Calculated properties

We ran r²SCAN on monoclinic Bi₂MgMnS₄Cl₂ (C2/m) and found that its heat of formation is -1.08 eV atom⁻¹. We ran r²SCAN on orthorhombic HfNbAs₂Te₂ (Imm2) and found that its heat of formation is -0.71 eV atom⁻¹. When Sc5CoGa4 (P4/mmm) is calculated with r²SCAN, the heat of formation is -0.60 eV atom⁻¹. We ran r²SCAN on monoclinic La₄N₂S₃ (C2/c) and found that its heat of formation is -2.21 eV atom⁻¹. When Sr2YPd4Ga3 (P-4m2) is calculated with r²SCAN, the heat of formation is -0.76 eV atom⁻¹. When monoclinic potassium barium vanadium sulfide (KBaVS₄) (P2₁/m) is calculated with r2SCAN+rVV10, the heat of formation is -1.62 eV atom⁻¹. We ran r²SCAN on triclinic copper chloride (Cu₅Cl₇) (P1̄) and found that its heat of formation is -0.67 eV atom⁻¹. When LaRh5As2 (Immm) is calculated with r²SCAN, the heat of formation is -0.71 eV atom⁻¹. We ran r2SCAN+U on trigonal cesium silver neptunium iodide (Cs₂AgNpI₆) (P3̄m1) and found that its heat of formation is -1.39 eV atom⁻¹. We ran r²SCAN on monoclinic La-In-Ga compound La₄InGa (C2/m) and found that its heat of formation is -0.45 eV atom⁻¹. We ran r2SCAN+rVV10 on AgInHfTe3 (P21/m) and found that its heat of formation is -0.56 eV atom⁻¹. We ran r²SCAN on K2AgCl2F2 (Cmce) and found that its heat of formation is -1.95 eV atom⁻¹.